Computed values

formula & symmetry & case & method & remark & result \\
\hline
MgSe$_4$Zn$_3$ & No. 215 & B replacing Se (B$_{\mathrm{Se}}$), an ordered alloy & HSE06 hybrid DFT & the host's gap may be too narrow & (-1/-2) CTL above the VBM 2.19 eV; (-1/-2) CTL below the CBM 0.45 eV \\
CdI2-type HfS$_2$ & - & Au replacing Hf (Au$_{\mathrm{Hf}}$) & G0W0 from r²SCAN + r²SCAN+rVV10 relaxation energies & spin-orbit coupling matters here, and is left out; less sure for a partly filled d or f shell; a charge may not be stable; not converged with the cell's size; not checked against measurements & (+1/0) CTL above the VBM 0.63 eV \\
As2Se3 & C2/m & Ba on As's site, on the 4i site with 6 Se neighbours at a mean 2.68 Å & r²SCAN+rVV10 with HSE06 band edges & this method missed its lab check & (+1/-1) CTL above the VBM 0.21 eV; (+1/-1) CTL below the CBM 0.85 eV \\
wurtzite CdS & - & vanadium replacing Cd & r²SCAN+rVV10 with HSE06 band edges & less sure for a partly filled d or f shell; this method missed its lab check & (+1/0) CTL above the VBM 1.92 eV; donor ionization energy (+1/0) 0.31 eV \\
excess Y atom dissolved in methylated organosilicate (SiCOH), one –CH3 per Si & - & mean over cells' lowest sites & HSE06 on r²SCAN geometries & not checked against measurements; the glass is a bond-switching model & (+2/+1) CTL above the VBM 1.78 eV; (+1/0) CTL above the VBM 5.31 eV \\
rutile F$_2$Mg & No. 136 & Nb replacing Mg (Nb$_{\mathrm{Mg}}$) & r²SCAN with HSE06 band edges & less sure for a partly filled d or f shell; the host's gap may be too narrow & (+1/0) CTL above the VBM 6.44 eV; donor ionization energy (+1/0) 3.03 eV \\
one extra Ni atom in porous carbon-doped silicon oxide (SiCOH) with two methyl groups for each three Si & - & mean over cells' lowest sites & PBEsol on r²SCAN geometries & not checked against measurements; the glass is a bond-switching model; an electronic state is unsure & acceptor ionization energy (0/-1) 5.33 eV \\
Si2N2O & Cmc21 & Al on Si's site next to a vacancy of O, in its lowest form at each charge & r2SCAN meta-GGA & not checked against measurements & (+1/-1) CTL above the VBM 1.45 eV; pressure coefficient of ε(+1/-1) − E$_V$ -19 meV/GPa; linear pressure coefficient of E$_{CBM}$ − ε(+1/-1) 85 meV/GPa \\